First-principles data

Ti2VO2(PO4)2 in P21/c was studied in r2SCAN+U, where its shear modulus equals 63.4 GPa, its Young's modulus equals 159 GPa, its Poisson ratio equals 0.26, its density equals 3.49 g/cm³, its hydrostatic bulk modulus equals 103 GPa and its universal anisotropy index equals 0.44.

tetragonal Sr₂Pt₄AgSi₃ in #115 was studied in DFT (r2SCAN), where its colour CIELAB (L*) equals 78, its colour CIELAB (a*) equals 2, its colour CIELAB (b*) equals 6 and its colour CIELAB (C*) equals 6.

Within DFT (r2SCAN), orthorhombic Y₅PtAu₂ in #55 is found to have a mean Bader basin volume (Y) of 17.5 Å³, a mean Bader basin volume (Pt) of 39.8 Å³ and a mean Bader basin volume (Au) of 38.0 Å³.

monoclinic MnN₂F₂ in #12 was studied in r2SCAN+rVV10, where its quadrupole coupling size (N) equals 5.65 MHz, its highest NQR line (N) equals 4.25 MHz, its field gradient Vzz (F) equals -3.64 ×10²¹ V/m² and its field gradient's asymmetry (F) equals 0.01.

tetragonal Ta₄Ir₅Sb₅ in #82 was studied in DFT (r2SCAN), where its electron density of states mass equals 1.1 m_e, its effective density of conduction states at 300 K equals 2.9e+19 per cm³, its distance to the next conduction band equals 0.42 eV, its hole mass equals 0.93 m_e, its hole density of states mass equals 2.6 m_e and its effective density of valence states at 300 K equals 1e+20 per cm³.

Within hybrid DFT (HSE06), monoclinic La₃CuO₆ in #10 is found to have a calculated least direct gap of 2.61 eV and a calculated band gap with spin-orbit coupling of 2.34 eV.

cubic NaLiBaSn in #216 was studied in DFT (r2SCAN), where its plasma frequency equals 1.19 eV, its rms Fermi velocity equals 4.56 ×10⁵ m/s and its resistivity times mean free path equals 162 ×10⁻¹⁶ Ω m².

tetragonal CaTaNbIr₂ in #119 was studied in DFT (r2SCAN), where its nearest neighbours (Nb–Ir) equals 2.58 Å, its nearest neighbours (Ta–Ir) equals 2.58 Å and its nearest neighbours (Ca–Ir) equals 3.40 Å.

Within DFT (r2SCAN), tetragonal Zr₂Pt₉In in #123 (remark: metallic, and in good metals electrons carry most of the heat) is found to have a bulk over shear modulus of 2.52, a longitudinal sound speed of 4.49 km/s, a transverse sound speed of 2.28 km/s, a mean sound speed of 2.56 km/s, a Debye temperature of 301 K and a minimum lattice thermal conductivity of 0.79 W/(m K).

C9H6Cl4N4O2 in P-1 was studied in r2SCAN+rVV10, where its energy of formation equals -0.3 eV per atom.

cubic MgInCr₄Se₈ in #216 was studied in DFT (r2SCAN), where its states at the Fermi level per eV per atom of its element (In 5s) equals 0.30, its states at the Fermi level per eV per atom of its element (In 5p) equals 0.21, its states at the Fermi level per eV per atom of its element (Cr 3d) equals 0.81 and its states at the Fermi level per eV per atom of its element (Se 4p) equals 0.18.

SrPt(SO4)2 in C2/m was studied in DFT (r2SCAN), where its volume equals 14 Å³ per atom.

perovskite CdSnO₃ was studied in DFT (r2SCAN), where its elastic constant (C44) equals 78.2 GPa, its elastic constant (C55) equals 82.8 GPa and its elastic constant (C66) equals 80.2 GPa.

KNa(O2)3 in P-1 was studied in DFT (r2SCAN), where its distance to the next valence band of its spin equals 0.61 eV.

Within DFT (r2SCAN), rhombohedral ordered Hf₀.₂₅Zr₀.₇₅Al₂ in #160 is found to have a shear modulus of 105 GPa, a Young's modulus of 246 GPa, a Poisson ratio of 0.17, a density of 5.29 g/cm³, a hydrostatic bulk modulus of 123 GPa and a universal anisotropy index of 0.01.

Within DFT (r2SCAN), BaScS2F in P4/mmm is found to have a field gradient Vzz (Ba) of -1.15 ×10²¹ V/m², a field gradient's asymmetry (Ba) of 0.00, a quadrupole coupling size (Ba) of 6.59 MHz, a highest NQR line (Ba) of 3.29 MHz, a field gradient Vzz (Sc) of -0.60 ×10²¹ V/m² and a field gradient's asymmetry (Sc) of 0.00.

Li2Mn2Cl7 in C2/m was studied in r2SCAN+U+rVV10, where its electrons per atom (filled shells, Mn 3d) equals 5.1, its band centre from the valence band top (filled shells, Mn 3d) equals -3.28 eV, its electrons per atom (filled shells, Cl 3p) equals 5.6 and its band centre from the valence band top (filled shells, Cl 3p) equals -2.14 eV.

triclinic C₁₂H₈O₃S in #2 was studied in DFT (r2SCAN), where its r2SCAN gap without the coupling equals 3.34 eV.

monoclinic Ga₄SnSe₇ in #7 was studied in r2SCAN+rVV10, where its bulk over shear modulus equals 1.81, its longitudinal sound speed equals 3.37 km/s, its transverse sound speed equals 1.90 km/s, its mean sound speed equals 2.11 km/s, its Debye temperature equals 211 K and its minimum lattice thermal conductivity equals 0.45 W/(m K).

Within DFT (r2SCAN), orthorhombic TiTaNbMo in #44 is found to have an electrons per atom (filled shells, Ti 3d) of 2.8, a band centre from the Fermi level (filled shells, Ti 3d) of -1.37 eV, an electrons per atom (filled shells, Ta 5d) of 3.9, a band centre from the Fermi level (filled shells, Ta 5d) of -1.85 eV, an electrons per atom (filled shells, Nb 4d) of 4.3 and a band centre from the Fermi level (filled shells, Nb 4d) of -1.83 eV.

Within DFT (r2SCAN), tetragonal U₆Mn in #140 is found to have an electrons per atom (filled shells, U 6d) of 2.7, a band centre from the Fermi level (filled shells, U 6d) of -2.23 eV, an electrons per atom (filled shells, U 5f) of 3.0, a band centre from the Fermi level (filled shells, U 5f) of -0.98 eV, an electrons per atom (filled shells, Mn 3d) of 5.7 and a band centre from the Fermi level (filled shells, Mn 3d) of -2.00 eV.

tetragonal GaPO₄ in #82 was studied in r2SCAN shifted to the HSE06 gap, where its onset of direct absorption at 1 per μm equals 7.56 eV, its calculated onset above band gap equals 0.74 eV, its onset of direct absorption at 10 per μm equals 8.16 eV, its direct absorption at 589 nm equals 0.00 per μm and its efficiency of an ideal solar cell 0.5 μm thick by direct absorption equals 0.0 %.

rhombohedral Sc₆CrO₁₂ in #148 was studied in DFT (r2SCAN), where its elastic constant (C11) equals 244 GPa, its elastic constant (C12) equals 169 GPa, its elastic constant (C13) equals 120 GPa, its elastic constant (C33) equals 310 GPa, its elastic constant (C44) equals 88.1 GPa and its elastic constant (C14) equals -25.5 GPa.

monoclinic Y₈CoGa₂ in #12 was studied in DFT (r2SCAN), where its states at the Fermi level per eV per atom of its element (Y 4d) equals 0.76, its states at the Fermi level per eV per atom of its element (Co 3d) equals 0.26, its states at the Fermi level per eV per atom of its element (Ga 4s) equals 0.013 and its states at the Fermi level per eV per atom of its element (Ga 4p) equals 0.24.

Na14Mg2S9 in P-3 was studied in r2SCAN+SOC, where its r2SCAN gap with the coupling equals 3.10 eV.

monoclinic KCuPO₄·H₂O in #14 was studied in r2SCAN shifted to the HSE06 gap, where its refractive index at long wavelengths equals 1.62, its electronic permittivity equals 2.63, its refractive index at 589 nm equals 1.65, its birefringence at long wavelengths equals 0.074, its birefringence at 589 nm equals 0.095 and its Abbe number equals 29.

Within DFT (r2SCAN), monoclinic Ca₂Pd₃Ga₉ in #15 is found to have a volume of 17 Å³ per atom.

monoclinic Sr₄AlIrO₈ in #14 was studied in DFT (r2SCAN), where its nearest neighbours (Al–O) equals 1.74 Å, its nearest neighbours (Ir–O) equals 1.92 Å and its nearest neighbours (Sr–O) equals 2.38 Å.

Within DFT (r2SCAN), orthorhombic TiFeCoNi in #47 is found to have an electrons per atom (filled shells, Ti 3d) of 3.0, a band centre from the Fermi level (filled shells, Ti 3d) of -2.58 eV, an electrons per atom (filled shells, Fe 3d) of 6.8, a band centre from the Fermi level (filled shells, Fe 3d) of -2.72 eV, an electrons per atom (filled shells, Co 3d) of 7.8 and a band centre from the Fermi level (filled shells, Co 3d) of -2.40 eV.

rhombohedral Y₈Bi₃SbTe₄ in #166 was studied in r2SCAN+rVV10, where its resistivity times mean free path along worst axis equals 21.2 ×10⁻¹⁶ Ω m².

tetragonal La₂Pt₄ZnAl₃ in #115 was studied in DFT (r2SCAN), where its absorption of a small sphere in water (400 to 700 nm) equals 24 μm²/μm³ and its absorption of a small sphere in water (700 to 1350 nm) equals 6.0 μm²/μm³.

Within DFT (r2SCAN), ScAuGaAl in Pmmm is found to have a states at the Fermi level per eV per atom of its element (Sc 3d) of 0.67, a states at the Fermi level per eV per atom of its element (Au 5d) of 0.12, a states at the Fermi level per eV per atom of its element (Ga 4s) of 0.026, a states at the Fermi level per eV per atom of its element (Ga 4p) of 0.22 and a states at the Fermi level per eV per atom of its element (Al 3p) of 0.23.